Relaxed structures from a DFT study of these cases:
- Ge on Ga's site with added H near the interface of Al2O3 on cation-terminated In0.5Ga0.5As(001)
- Ge on Ga's site near the interface of Al2O3 on cation-terminated In0.5Ga0.5As(001)

They can include metastable forms and reference structures, such as a clean host or a free molecule. Learned potentials proposed many of the starting structures, and made any amorphous part.

A periodic cell (Al58As48Ga27GeH3In28O98, charge +2), relaxed in r2SCAN:
263
Lattice="11.849 0 0 0 11.7451 0 0.4268 0.5867 31.418" pbc="T T T"
In 6.532 5.638 0.009
In 0.472 0.12 0.051
Ga 9.1 3.146 0.101
O 7.894 10.609 0.138
Ga 2.664 3.323 0.235
In 11.447 6.6 0.27
In 6.143 0.065 0.462
Ga 2.911 9.167 0.846
Ga 8.987 9.28 0.848
As 4.396 4.744 1.507
As 7.662 1.814 1.658
As 10.269 4.713 1.662
As 7.545 7.468 1.739
As 1.697 1.668 1.819
As 1.561 7.463 1.826
As 10.564 10.787 1.878
As 4.43 10.623 1.998
In 0.061 3.213 3.105
In 5.935 3.268 3.059
Ga 9.036 0.365 3.212
Ga 3.123 6.08 3.175
Ga 8.893 6.07 3.231
In 6.006 8.956 3.267
In 0.093 9.114 3.295
Ga 3.022 0.344 3.381
As 1.712 4.624 4.618
As 7.654 10.527 4.608
As 4.483 1.793 4.705
As 10.328 1.831 4.709
As 7.537 4.615 4.685
As 4.351 7.583 4.729
As 10.31 7.57 4.657
As 1.7 10.537 4.778
In 6.061 0.236 6.102
In 11.906 0.296 6.14
Ga 3.058 3.206 6.133
In 0.117 6.122 6.072
In 5.992 6.12 6.148
Ga 8.97 9.06 6.107
Ga 8.937 3.214 6.167
Ga 3.034 9.069 6.205
As 1.692 1.74 7.611
As 7.616 1.701 7.64
As 4.4 4.657 7.63
As 10.348 4.686 7.582
As 1.657 7.582 7.629
As 7.602 7.606 7.603
As 10.32 10.529 7.597
As 4.43 10.553 7.606
In 11.927 3.208 9.048
Ga 8.988 6.135 9.034
Ga 8.987 0.231 9.083
Ga 3.061 0.269 9.052
In 6.005 3.179 9.07
Ga 3.03 6.115 9.059
In 11.885 9.049 9.062
In 5.982 9.054 9.056
As 1.669 4.671 10.546
As 7.65 4.651 10.512
As 4.405 7.551 10.533
As 1.671 10.515 10.501
As 7.598 10.483 10.545
As 4.414 1.72 10.562
As 10.375 1.714 10.555
As 10.345 7.548 10.583
Ga 3.012 9.027 11.922
In 0.238 0.34 12.002
In 6.038 0.251 11.996
Ga 3.046 3.221 11.976
Ga 9.027 3.221 11.993
In 6.061 6.112 11.966
Ga 8.847 8.896 11.987
In 11.93 6.068 12.072
H 9.494 11.385 12.298
As 4.375 10.476 13.338
As 4.481 4.639 13.427
As 10.209 10.644 13.41
As 1.692 1.848 13.534
As 7.581 1.828 13.476
As 1.676 7.601 13.508
As 10.338 4.628 13.579
As 7.564 7.538 13.575
Ga 3.078 11.976 14.736
Ga 3.161 6.123 14.853
In 5.943 9.127 14.894
Ge 8.927 0.395 14.959
In 11.752 3.043 15.13
In 5.952 3.207 15.054
Ga 8.983 6.098 15.05
In 11.913 8.703 15.258
As 1.955 4.418 16.207
As 1.533 10.671 16.161
As 4.567 1.349 16.326
As 7.435 10.777 16.298
As 4.459 7.58 16.448
As 7.663 4.539 16.536
As 10.399 1.349 16.628
As 10.289 7.386 16.739
Ga 2.843 9.104 17.5
Ga 8.784 9.164 17.492
Ga 3.173 2.747 17.639
In 6.473 6.474 17.779
Ga 8.918 2.77 17.975
In 1.654 5.803 18.249
O 1.516 7.891 18.185
In 6.118 0.423 18.337
O 7.361 8.237 18.361
In 1.163 11.76 18.509
O 1.698 2.061 18.644
O 7.854 1.511 18.945
O 4.351 3.394 18.932
H 9.701 3.66 18.971
O 2.846 10.297 18.971
O 8.732 10.225 19.126
O 3.37 6.053 19.532
O 4.352 0.789 19.616
Al 0.916 8.395 19.737
O 5.744 10.319 19.663
O 0.816 4.665 19.793
Al 4.643 4.865 19.805
O 6.069 5.915 19.78
O 11.293 9.297 19.794
Al 7.23 9.35 19.753
Al 1.193 2.955 20.101
Al 10.165 10.731 20.146
O 11.757 11.711 20.119
Al 4.073 10.865 20.153
Al 4.42 2.299 20.632
O 11.911 7.12 20.671
Al 8.044 1.525 20.766
O 11.5 2.549 20.817
O 2.329 8.401 20.838
O 6.309 2.269 20.912
O 9.619 0.569 21.103
O 2.646 2.964 21.109
Al 3.152 6.893 21.063
O 7.215 8.274 21.191
Al 0.493 5.562 21.277
O 4.777 4.083 21.384
Al 6.254 6.761 21.368
O 8.599 3.152 21.505
Al 10.904 8.467 21.461
O 9.541 9.707 21.506
Al 11.455 0.91 21.713
O 3.235 10.672 21.779
Al 10.327 3.337 21.941
Al 6.786 3.726 21.945
O 7.375 11.961 21.911
O 2.174 5.708 21.984
O 4.613 6.976 21.977
O 4.347 1.226 22.197
O 10.955 4.983 22.203
O 1.297 0.976 22.414
O 6.965 5.484 22.364
Al 2.175 9.319 22.402
Al 3.099 4.121 22.459
O 9.845 7.469 22.491
Al 8.437 8.644 22.548
O 0.355 9.176 22.485
Al 6.025 1.111 22.644
Al 9.006 11.507 22.815
Al 2.91 12.131 22.858
O 10.878 11.509 23.084
O 11.05 2.351 23.23
O 6.553 2.727 23.38
Al 10.269 6.091 23.498
O 1.62 3.807 23.6
O 2.879 8.125 23.561
O 4.187 4.782 23.716
O 8.531 10.025 23.732
Al 1.1 2.108 23.822
Al 11.857 10.307 23.846
O 8.857 1.215 23.933
Al 3.818 6.59 23.86
O 7.594 7.738 23.853
O 1.852 10.39 24.036
Al 7.253 6.041 24.075
O 8.953 5.221 24.239
O 6.203 0.482 24.389
O 2.834 1.34 24.378
O 11.767 6.411 24.41
Al 7.362 1.801 24.629
Al 1.191 5.16 24.738
O 5.32 6.855 24.726
Al 10.339 1.696 24.892
Al 2.431 9.005 25.052
Al 8.181 8.972 25.141
O 12.121 1.478 25.235
O 2.641 6.001 25.242
O 11.046 9.59 25.226
Al 5.073 4.615 25.251
O 6.819 4.801 25.255
O 6.374 9.572 25.418
O 9.492 7.593 25.55
Al 8.566 4.167 25.708
Al 11.422 7.812 25.704
O 10.27 3.387 25.758
Al 3.717 1.469 25.915
Al 5.423 8.186 25.915
Al 6.098 11.247 25.871
O 4.667 3.015 25.978
O 7.861 2.55 26.086
O 1.271 8.349 26.174
O 3.747 8.779 26.172
O 9.765 0.52 26.26
O 1.064 4.333 26.304
O 4.588 11.806 26.554
O 8.617 9.722 26.723
Al 10.303 10.534 26.71
Al 0.756 1.072 26.853
O 4.554 5.362 26.885
Al 2.647 5.126 27.032
O 11.17 6.592 27.037
O 2.412 1.506 27.141
Al 11.439 3.691 27.085
Al 9.403 6.671 27.057
O 6.618 7.478 27.071
O 12.109 11.196 27.056
O 6.963 12.08 27.21
O 8.762 5.054 27.255
Al 8.484 1.288 27.372
Al 2.621 8.127 27.567
Al 4.884 3.672 27.75
O 11.561 2.095 27.865
O 1.942 6.485 27.967
Al 5.634 6.339 28.109
Al 7.658 8.844 28.056
O 3.13 3.83 28.214
O 10.846 9.461 28.209
Al 12.134 6.229 28.441
O 4.202 7.584 28.352
O 6.082 9.715 28.443
Al 5.436 12.118 28.373
O 4.933 2.103 28.483
O 8.849 2.672 28.548
O 6.301 4.621 28.459
O 8.891 7.472 28.474
Al 12.229 10.436 28.617
Al 8.047 4.227 28.72
O 11.774 4.518 28.679
O 1.98 9.545 28.662
Al 3.101 1.968 28.777
O 9.254 12.05 28.808
Al 10.555 1.445 29.223
O 3.731 11.916 29.162
Al 5.204 8.569 29.42
Al 10.019 8.484 29.468
O 8.461 9.506 29.54
O 6.189 7.114 29.734
O 11.458 7.199 29.677
O 11.76 11.797 29.708
Al 3.035 10.48 29.756
Al 8.098 11.167 29.796
O 6.541 12.034 29.837
O 1.731 2.154 29.923
Al 0.644 3.557 30.022
O 8.336 4.756 30.436
O 10.901 2.699 30.57
O 4.179 9.373 30.573
H 4.132 3.267 30.682
O 1.494 4.674 31.072
O 10.477 8.812 31.191
O 2.134 10.773 31.238

A periodic cell (Al58As48Ga27GeH3In28O98, charge +2), relaxed in r2SCAN:
263
Lattice="11.849 0 0 0 11.7451 0 0.4268 0.5867 31.418" pbc="T T T"
In 0.469 0.114 0.046
In 6.537 5.62 0.012
Ga 9.104 3.133 0.1
O 7.892 10.599 0.133
Ga 2.662 3.31 0.233
In 11.452 6.587 0.269
In 6.143 0.056 0.456
Ga 2.911 9.163 0.85
Ga 8.986 9.271 0.841
As 4.394 4.732 1.51
As 7.66 1.803 1.658
As 10.266 4.705 1.661
As 7.545 7.458 1.737
As 1.691 1.657 1.819
As 1.561 7.456 1.828
As 10.561 10.775 1.88
As 4.431 10.618 2
In 0.052 3.201 3.1
In 5.929 3.253 3.061
Ga 9.028 0.352 3.211
Ga 3.118 6.069 3.175
Ga 8.889 6.061 3.229
In 6.003 8.943 3.263
In 0.088 9.101 3.298
Ga 3.014 0.332 3.38
As 1.697 4.613 4.615
As 7.644 10.515 4.61
As 4.47 1.78 4.707
As 10.319 1.822 4.708
As 7.531 4.608 4.683
As 4.345 7.575 4.728
As 10.305 7.555 4.663
As 1.696 10.525 4.783
In 6.039 0.214 6.101
In 11.894 0.284 6.135
Ga 3.038 3.192 6.126
In 0.106 6.102 6.082
In 5.985 6.111 6.145
Ga 8.962 9.047 6.105
Ga 8.927 3.205 6.163
Ga 3.031 9.056 6.211
As 1.677 1.724 7.613
As 7.597 1.691 7.624
As 4.379 4.647 7.615
As 10.336 4.665 7.599
As 1.656 7.562 7.633
As 7.592 7.597 7.605
As 4.422 10.535 7.628
As 10.314 10.513 7.592
In 5.965 3.155 9.043
Ga 8.977 6.13 9.037
Ga 3.031 0.246 9.062
Ga 8.961 0.213 9.056
In 11.914 3.182 9.061
Ga 3.035 6.102 9.066
In 5.984 9.038 9.079
In 11.885 9.035 9.057
As 10.339 1.674 10.54
As 1.669 4.647 10.55
As 7.577 4.656 10.486
As 1.644 10.505 10.52
As 7.6 10.495 10.545
As 4.388 1.707 10.56
As 4.4 7.538 10.557
As 10.322 7.559 10.583
Ga 8.916 3.155 11.886
Ga 2.99 9.006 11.939
In 6.011 0.23 11.979
Ga 3.046 3.209 11.992
In 6.045 6.111 12.023
In 12.001 6.147 12.031
Ga 8.907 9.001 12.006
In 11.928 11.958 12.025
As 4.405 10.428 13.348
As 10.164 4.754 13.363
As 1.711 1.7 13.455
As 7.58 1.772 13.459
As 4.45 4.621 13.472
As 10.284 10.46 13.477
As 1.653 7.644 13.569
As 7.609 7.559 13.578
H 10.88 3.737 14.254
Ga 3.113 11.905 14.757
Ga 3.125 6.135 14.874
In 5.951 9.079 14.926
Ge 8.959 12.02 14.855
In 5.967 3.176 15.049
Ga 8.93 6.069 15.085
In 11.755 8.964 15.088
In 0.337 2.65 15.458
As 1.593 10.636 16.218
As 4.54 1.382 16.337
As 7.48 10.727 16.299
As 1.924 4.538 16.357
As 4.464 7.54 16.468
As 10.342 1.218 16.618
As 7.652 4.514 16.556
As 10.371 7.375 16.688
Ga 2.832 9.017 17.534
Ga 8.819 9.125 17.556
Ga 3.185 2.829 17.684
In 6.451 6.456 17.825
Ga 8.929 2.734 17.95
In 0.588 5.965 18.007
O 1.475 7.882 18.207
In 6.102 0.432 18.34
O 7.386 8.21 18.394
O 1.68 2.088 18.606
In 1.251 11.745 18.564
O 7.864 1.503 18.935
O 4.429 3.353 18.945
H 9.801 3.61 18.888
O 2.848 10.222 19.024
O 8.754 10.211 19.144
O 3.432 6.046 19.506
O 4.316 0.76 19.616
O 0.721 4.709 19.717
O 5.763 10.321 19.666
Al 4.638 4.862 19.8
O 6.13 5.855 19.81
Al 0.971 8.428 19.771
Al 7.243 9.345 19.778
O 11.328 9.319 19.812
Al 1.173 3.013 20.049
O 11.784 11.731 20.122
Al 10.195 10.74 20.159
Al 4.084 10.834 20.177
Al 4.42 2.288 20.622
O 11.896 7.126 20.628
Al 8.057 1.516 20.765
O 11.511 2.562 20.807
O 6.315 2.23 20.905
O 2.352 8.375 20.88
Al 3.179 6.85 20.995
O 9.637 0.568 21.096
O 2.631 3 21.058
Al 0.505 5.574 21.246
O 7.215 8.265 21.207
O 4.797 4.053 21.386
Al 6.252 6.744 21.382
O 8.606 3.152 21.48
Al 10.914 8.47 21.461
O 9.549 9.705 21.511
Al 11.476 0.928 21.717
O 3.257 10.655 21.806
Al 10.334 3.344 21.931
Al 6.763 3.72 21.926
O 7.392 11.944 21.907
O 2.171 5.698 21.956
O 4.609 6.969 21.992
O 4.345 1.229 22.191
O 10.972 4.989 22.191
O 1.318 0.98 22.415
Al 3.101 4.124 22.439
O 6.97 5.47 22.376
Al 2.2 9.294 22.428
O 9.857 7.466 22.491
O 0.371 9.158 22.491
Al 6.033 1.104 22.626
Al 8.446 8.633 22.557
Al 9.021 11.493 22.813
Al 2.921 12.121 22.868
O 10.895 11.502 23.077
O 11.058 2.345 23.215
O 6.567 2.716 23.363
Al 10.289 6.085 23.495
O 1.634 3.802 23.595
O 2.896 8.126 23.598
O 4.19 4.781 23.702
O 8.542 10.014 23.738
Al 1.121 2.106 23.824
Al 3.835 6.591 23.833
Al 11.87 10.299 23.847
O 8.869 1.204 23.926
O 7.601 7.725 23.861
O 1.859 10.386 24.05
Al 7.28 6.023 24.074
O 8.974 5.211 24.237
O 6.209 0.474 24.377
O 2.845 1.336 24.382
O 11.781 6.406 24.413
Al 7.37 1.793 24.615
Al 1.208 5.154 24.734
O 5.32 6.832 24.742
Al 10.349 1.687 24.883
Al 2.441 9.007 25.077
Al 8.188 8.962 25.147
O 12.129 1.473 25.229
Al 5.074 4.648 25.247
O 2.658 5.986 25.246
O 11.057 9.582 25.226
O 6.831 4.793 25.256
O 6.378 9.562 25.42
O 9.501 7.586 25.554
Al 8.575 4.155 25.706
Al 11.434 7.805 25.707
O 10.277 3.375 25.754
Al 3.729 1.479 25.915
Al 5.427 8.173 25.918
Al 6.103 11.242 25.861
O 4.669 3.033 25.972
O 7.868 2.536 26.078
O 1.279 8.344 26.191
O 3.758 8.777 26.197
O 9.775 0.51 26.253
O 1.07 4.326 26.301
O 4.596 11.81 26.549
O 8.624 9.713 26.727
Al 10.312 10.525 26.708
Al 0.765 1.066 26.848
O 4.563 5.367 26.9
Al 2.655 5.122 27.028
O 11.178 6.582 27.038
O 2.419 1.504 27.138
Al 11.446 3.683 27.08
Al 9.412 6.66 27.058
O 6.621 7.474 27.081
O 12.119 11.191 27.056
O 6.97 12.069 27.205
O 8.773 5.042 27.255
Al 8.49 1.276 27.362
Al 2.63 8.118 27.584
Al 4.891 3.673 27.743
O 11.569 2.088 27.862
O 1.951 6.476 27.974
Al 5.639 6.335 28.122
Al 7.666 8.834 28.06
O 3.136 3.826 28.214
O 10.855 9.453 28.209
Al 12.142 6.219 28.441
O 4.206 7.577 28.377
Al 5.442 12.117 28.365
O 4.94 2.102 28.473
O 8.859 2.66 28.543
O 6.31 4.616 28.464
O 8.899 7.461 28.476
O 6.096 9.709 28.458
Al 12.236 10.43 28.617
Al 8.055 4.215 28.718
O 11.777 4.509 28.678
O 1.987 9.541 28.673
Al 3.108 1.968 28.773
O 9.258 12.038 28.801
Al 10.553 1.44 29.215
O 3.739 11.914 29.16
Al 5.214 8.566 29.433
Al 10.029 8.475 29.467
O 8.473 9.496 29.543
O 6.2 7.108 29.745
O 11.466 7.189 29.677
O 11.76 11.791 29.708
Al 3.044 10.48 29.76
Al 8.099 11.157 29.787
O 6.547 12.035 29.831
O 1.738 2.148 29.923
Al 0.647 3.548 30.018
O 8.342 4.742 30.436
O 10.903 2.689 30.569
O 4.188 9.375 30.582
H 4.137 3.256 30.687
O 1.492 4.663 31.074
O 10.483 8.8 31.194
O 2.14 10.772 31.24

A periodic cell (Al58As48Ga27GeH3In28O98, charge +1, net moment 1 μB), relaxed in r2SCAN:
263
Lattice="11.849 0 0 0 11.7451 0 0.4268 0.5867 31.418" pbc="T T T"
In 6.543 5.632 0.013
In 0.477 0.113 0.057
Ga 9.109 3.137 0.095
O 7.892 10.6 0.133
Ga 2.674 3.312 0.235
In 11.445 6.609 0.27
In 6.146 0.067 0.452
Ga 8.991 9.281 0.848
Ga 2.927 9.173 0.857
As 4.4 4.746 1.509
As 7.663 1.817 1.652
As 10.273 4.716 1.657
As 7.552 7.471 1.742
As 1.7 1.669 1.824
As 1.566 7.469 1.825
As 10.566 10.786 1.883
As 4.441 10.635 2.004
In 0.07 3.226 3.106
In 5.941 3.275 3.066
Ga 9.037 0.377 3.21
Ga 3.127 6.087 3.177
Ga 8.903 6.079 3.235
In 6.019 8.967 3.271
In 0.104 9.119 3.305
Ga 3.027 0.353 3.389
As 1.711 4.641 4.622
As 7.655 10.551 4.61
As 4.483 1.806 4.712
As 10.326 1.849 4.701
As 7.541 4.633 4.686
As 4.354 7.6 4.723
As 10.318 7.579 4.666
As 1.707 10.55 4.787
In 6.056 0.25 6.116
In 11.902 0.316 6.136
Ga 3.058 3.226 6.139
In 0.12 6.133 6.098
Ga 8.98 9.09 6.105
Ga 8.945 3.236 6.17
In 5.996 6.143 6.15
Ga 3.05 9.085 6.216
As 7.617 1.728 7.633
As 1.68 1.761 7.602
As 4.401 4.683 7.627
As 10.347 4.698 7.604
As 1.671 7.603 7.637
As 7.603 7.65 7.587
As 4.439 10.565 7.63
As 10.328 10.552 7.6
Ga 3.036 0.287 9.049
Ga 8.991 6.197 9.024
Ga 8.983 0.26 9.079
In 6.012 3.212 9.068
In 11.931 3.216 9.078
Ga 3.045 6.141 9.078
In 6.012 9.081 9.094
In 11.911 9.086 9.074
As 4.39 1.754 10.521
As 7.617 4.751 10.484
As 1.659 10.567 10.531
As 10.343 1.732 10.565
As 1.666 4.706 10.552
As 4.418 7.584 10.555
As 10.347 7.6 10.571
As 7.629 10.534 10.568
In 5.991 0.271 11.948
Ga 9.002 3.317 11.912
Ga 3.005 9.05 11.943
Ga 3.046 3.243 11.969
In 6.039 6.146 12.046
Ga 8.933 9.012 12.021
In 11.967 0.307 12.053
In 11.943 6.144 12.072
As 7.439 2.011 13.282
As 4.397 10.495 13.351
As 1.711 1.816 13.476
As 10.362 4.634 13.536
As 4.412 4.668 13.481
As 1.705 7.622 13.53
As 10.4 10.425 13.462
As 7.671 7.545 13.572
H 8.393 1.163 14.087
In 6.002 9.095 14.841
Ga 3.091 11.995 14.761
Ga 3.073 6.126 14.934
In 11.994 3.231 15.049
In 5.922 3.238 15.053
Ga 9.043 6.047 15.08
In 11.871 8.913 15.078
Ge 9.641 11.292 15.625
As 1.616 10.697 16.212
As 7.383 10.808 16.291
As 4.503 1.462 16.352
As 4.52 7.572 16.392
As 7.645 4.541 16.543
As 1.784 4.719 16.498
As 10.458 1.636 16.572
As 10.377 7.424 16.695
Ga 2.917 9.062 17.42
Ga 8.757 9.124 17.511
Ga 3.091 2.925 17.649
In 6.432 6.457 17.822
Ga 8.846 2.838 18.03
In 0.51 0.475 18.083
O 1.537 8.012 18.147
In 0.512 6.195 18.331
In 6.058 0.458 18.36
O 7.387 8.18 18.415
O 1.657 2.146 18.611
O 7.862 1.5 18.936
O 4.368 3.344 18.947
H 9.691 3.703 19.001
O 2.821 10.037 19.09
O 8.76 10.204 19.104
O 3.387 6.029 19.512
O 4.303 0.726 19.618
Al 1.361 8.989 19.591
O 5.748 10.304 19.663
O 0.749 4.638 19.777
Al 4.601 4.85 19.8
O 6.091 5.843 19.802
Al 7.24 9.333 19.774
O 11.508 9.346 19.815
O 11.699 11.769 19.987
Al 1.175 2.972 20.094
Al 10.213 10.663 20.13
Al 4.042 10.804 20.159
O 11.819 6.974 20.464
Al 4.387 2.263 20.608
Al 8.04 1.484 20.769
O 11.485 2.516 20.819
O 6.295 2.205 20.895
O 2.29 8.328 20.944
Al 3.124 6.821 21.002
O 9.601 0.503 21.114
O 2.628 2.948 21.104
O 7.207 8.238 21.2
Al 0.483 5.53 21.264
Al 11.024 8.354 21.331
O 4.784 4.032 21.383
Al 6.227 6.731 21.374
O 9.603 9.549 21.394
O 8.591 3.11 21.497
Al 11.451 0.868 21.66
O 3.218 10.621 21.803
Al 6.729 3.699 21.916
O 7.368 11.927 21.921
Al 10.32 3.3 21.95
O 2.149 5.673 21.997
O 4.577 6.937 21.987
O 4.33 1.196 22.186
O 10.982 4.924 22.239
O 1.282 0.936 22.395
O 6.953 5.449 22.363
Al 3.09 4.094 22.455
O 9.922 7.403 22.463
Al 8.519 8.564 22.497
O 0.361 9.065 22.51
Al 2.179 9.251 22.469
Al 6.01 1.083 22.626
Al 9.006 11.5 22.816
Al 2.896 12.1 22.84
O 10.886 11.445 23.031
O 11.039 2.313 23.241
O 6.545 2.696 23.359
Al 10.298 6.047 23.5
O 1.628 3.757 23.614
O 2.905 8.104 23.634
O 4.188 4.755 23.705
O 8.581 9.97 23.669
Al 1.08 2.065 23.805
Al 3.834 6.566 23.82
O 7.634 7.694 23.827
Al 11.831 10.229 23.818
O 8.858 1.179 23.948
Al 7.285 5.999 24.055
O 1.821 10.342 24.061
O 8.97 5.183 24.239
O 6.198 0.46 24.382
O 2.825 1.292 24.369
O 11.782 6.371 24.437
Al 7.353 1.783 24.613
Al 1.207 5.117 24.738
O 5.321 6.817 24.728
Al 10.338 1.679 24.903
Al 8.201 8.941 25.098
Al 2.43 8.989 25.099
O 12.116 1.451 25.236
Al 5.067 4.633 25.248
O 11.046 9.556 25.235
O 6.824 4.78 25.251
O 2.658 5.949 25.255
O 6.382 9.544 25.389
O 9.499 7.562 25.549
Al 8.563 4.143 25.71
Al 11.431 7.774 25.709
O 10.265 3.359 25.776
Al 3.719 1.455 25.896
Al 5.424 8.161 25.897
Al 6.102 11.221 25.86
O 4.659 3.014 25.97
O 7.856 2.522 26.076
O 1.272 8.319 26.213
O 3.756 8.757 26.215
O 9.77 0.496 26.269
O 1.062 4.305 26.314
O 4.594 11.793 26.544
O 8.615 9.698 26.695
Al 10.308 10.506 26.701
Al 0.763 1.047 26.847
O 4.56 5.352 26.903
Al 2.648 5.104 27.027
O 2.418 1.487 27.131
Al 11.441 3.666 27.092
Al 9.401 6.648 27.055
O 11.166 6.565 27.05
O 6.599 7.467 27.08
O 12.118 11.172 27.062
O 6.969 12.05 27.206
O 8.752 5.036 27.256
Al 8.483 1.271 27.37
Al 2.624 8.095 27.598
Al 4.886 3.657 27.743
O 11.57 2.068 27.871
O 1.942 6.452 27.985
Al 7.65 8.832 28.035
Al 5.625 6.327 28.126
O 3.132 3.807 28.214
O 10.839 9.448 28.211
Al 12.132 6.204 28.45
O 4.19 7.555 28.404
O 6.072 9.708 28.434
Al 5.436 12.095 28.358
O 4.939 2.084 28.473
O 8.834 2.658 28.544
O 6.296 4.608 28.476
O 8.884 7.459 28.466
Al 12.229 10.412 28.621
Al 8.041 4.213 28.722
O 11.768 4.494 28.689
O 1.977 9.521 28.689
Al 3.105 1.95 28.764
O 9.255 12.039 28.816
Al 10.569 1.413 29.227
O 3.731 11.898 29.151
Al 5.211 8.563 29.429
Al 10.008 8.471 29.461
O 8.45 9.494 29.525
O 6.207 7.113 29.743
O 11.451 7.182 29.68
O 11.764 11.772 29.718
Al 3.039 10.469 29.764
Al 8.093 11.153 29.79
O 6.536 12.019 29.833
O 1.74 2.132 29.922
Al 0.653 3.535 30.022
O 8.345 4.749 30.435
O 10.907 2.676 30.573
O 4.195 9.376 30.586
H 4.148 3.255 30.69
O 1.502 4.653 31.07
O 10.474 8.812 31.182
O 2.148 10.775 31.249
